Calculated properties

crystal & system & method & remark & result \\
\hline
gaseous Co(CO)2(NO)(NMe3) & name: dicarbonyl(nitrosyl)(trimethylamine)cobalt & ωB97X-D3(BJ) & - & energy of zero-point vibrations 4.006 eV \\
bond-breaking step H$_2$O* → OH* + hydrogen adatom on molybdenum (321) with a preadsorbed N(CH$_3$)$_2$ density of 3.6 nm⁻² & 1.11 nm² cell & optB88-vdW//rev-vdW-DF2 & not checked against measurements & energy of reaction with all species adsorbed separately -1.83 eV \\
thermal Cu ALD on Cu(111) using Cu(P(CH$_3$)$_3$)(acac) followed by Zn(C$_2$H$_5$)$_2$ & doses: 10 Pa for 2 s then 100 Pa for 10 s, with 5 s purges, acac: acetylacetonate & a mean-field microkinetic model on rev-vdW-DF2 (worse than guessing on published processes) & this model missed its lab check; the model has no sink for the precursor's carbon, so any that stays limits growth; unlimited, CVD-like growth from an endless supply of gas, with solid C favoured & net per-cycle Cu growth at 200 °C 77000 atoms/nm²; net per-cycle Cu growth at 400 °C 50 atoms/nm² \\
complex between the products WH$_4$(O) and HCl of the gas-phase WH$_3$(O)Cl + H$_2$ protolysis & singlet & ωB97X-D3(BJ) & - & H–Cl distance (bond formed in the reaction) 1.29 angstrom; Mayer bond order (MBO) of the H–Cl bond created during the reaction 0.94 \\